{"formula": "Co2GaAl", "sg": "P4/mmm", "case": "(100)-plane biaxial strain: +1.6%", "xc": "GGA-PBE", "density of states within about 0.2 eV of the Fermi level [states/eV per atom]": 0.563, "mean Fermi velocity [10⁵ m/s]": 2.521, "energy relative to the unstrained cell [meV/atom]": 4.573, "mean in-plane stress, positive in tension [GPa]": 4.035}
{"formula": "HfSi4C3Ge2", "sg": "R3m", "xc": "TPSS", "remark": "doubtful: it includes the strain energy of another functional's geometry", "energy of formation [eV/atom]": -0.02}